With r2SCAN+rVV10, we obtain for AmKSe₄ [No. 125] a nearest neighbours (Se–Se) of 2.39 Å, a nearest neighbours (Am–Se) of 3.03 Å and a nearest neighbours (K–Se) of 3.39 Å.

Calculations on PbBrF [P4/nmm] with r2SCAN yield an electron mass (in the ab plane) of 0.46 m_e and an electron mass (along c) of 0.36 m_e.

Calculations on ZrMnBr₆ [No. 163] with r2SCAN+U+rVV10 yield a mean Bader charge (Mn) of 1.35 e, a mean Bader charge (Zr) of 2.28 e and a mean Bader charge (Br) of -0.61 e.

With r2SCAN, we obtain for Hg₃Th [No. 194] (remark: metallic, and in good metals electrons carry most of the heat) a bulk over shear modulus of 3.92, a longitudinal sound speed of 2.80 km/s, a transverse sound speed of 1.22 km/s, a mean sound speed of 1.38 km/s, a Debye temperature of 141 K and a minimum lattice thermal conductivity of 0.34 W/(m K).